DFT results

Cu$_2$AgNaSe$_2$ (No. 164)
functional: DFT (r2SCAN)
mean Bader basin volume V$_{Bader}$ of Na: 9.5 Å³
mean Bader basin volume V$_{Bader}$ of Ag: 17.9 Å³
mean Bader basin volume V$_{Bader}$ of Cu: 14.4 Å³
mean Bader basin volume V$_{Bader}$ of Se: 28.3 Å³

Hf$_4$MgTe$_8$ (No. 166)
functional: r2SCAN+rVV10
mean Bader basin volume V$_{Bader}$ of Mg: 6.6 Å³
mean Bader basin volume V$_{Bader}$ of Hf: 15.1 Å³
mean Bader basin volume V$_{Bader}$ of Te: 39.5 Å³

Au$_2$AgPt$_3$ (No. 164)
functional: DFT (r2SCAN)
mean Bader basin volume V$_{Bader}$ of Pt: 16.8 Å³
mean Bader basin volume V$_{Bader}$ of Ag: 14.7 Å³
mean Bader basin volume V$_{Bader}$ of Au: 16.0 Å³

Ga$_2$YGe$_2$ (No. 164)
functional: DFT (r2SCAN)
mean Bader basin volume V$_{Bader}$ of Y: 16.8 Å³
mean Bader basin volume V$_{Bader}$ of Ga: 18.4 Å³
mean Bader basin volume V$_{Bader}$ of Ge: 25.8 Å³